First-principles data

LiPa3O8 (I4/mmm) by r²SCAN → G-modulus 77 GPa, modulus of elasticity in tension 204 GPa
ZrOSe (P4/nmm) by r²SCAN+rVV10 → net spin moment 0.0 μB per atom
ζ-diniobium pentoxide by DD-RSH-CAM with spin-orbit coupling → theoretical DD-RSH-CAM minimum direct gap minus fundamental gap 0.15 eV
Nb₁₆Sn₅C₁₂ (P6̄m2, No. 187) by r²SCAN → mean atomic volume 14 Å³/atom
CuO (copper monoxide) (P1̄, No. 2), (0 0 1)-oriented surface by r²SCAN+U+rVV10 → surface energy per unit area 0.6 J/m²
Cd₅ZnO₆ (C2/m, No. 12) by r²SCAN → volumetric mass density 8.02 g cm⁻³, signed distance to the hull of all other phases (positive above) 43 meV/atom, E_coh per atom 3.27 eV/atom
Ba₃Sr₂Sc₄NbO₁₃ (P4/mmm, No. 123) by a learned potential, on a structure that the potential relaxed and DFT didn't → volume after relaxation with a machine-learning interatomic potential instead of DFT 14.39 Å³/atom, formation energy from a machine-learning potential on its own relaxed structure without DFT relaxation -3.450 eV/atom, MLIP energy above competing phases (MLIP-relaxed structure, no DFT relaxation) 67 meV/atom
ZrGaAlGe (I4̄m2, No. 119), (1 1 4)-oriented surface by r²SCAN → E_vac − EF 4.2 eV